Simulation summary

With PBEsol on r2SCAN+rVV10 geometries, we obtain for a slab model of the tetragonal HfO2 (001) surface (P42/nmc, free-standing, 6 cation layers) (indexed with a = 3.6 Å, b = 3.6 Å, c = 5.2 Å, coverage of 2 HF per 25 Å² on each surface) (remark: not checked against measurements) an energy of the uncleaved crystal above the bulk monoclinic phase (space group P21/c) of 134.8 meV per cation.
Calculations on a slab model of the tetragonal Hf0.5Zr0.5O2 (112) surface (P42/nmc, free-standing, 5 cation layers) (clean slab, Hf and Zr on alternating planes, indexed to a 3.6 × 3.6 × 5.2 Å bulk cell) with r2SCAN+rVV10 (remark: not checked against measurements) yield an energy of the uncleaved crystal above the bulk monoclinic phase (space group P21/c) of 94.9 meV per cation.
Calculations on a polar o-phase (Pca21) ZrO2 (101) film with 8 layers of metal ions and vacuum on both sides (polar along c, each face carrying 1 H2O per 37 Å² surface cell) with r2SCAN+rVV10 (remark: not checked against measurements) yield an energy of the uncleaved crystal above the bulk monoclinic phase (space group P21/c) of 34.8 meV per cation.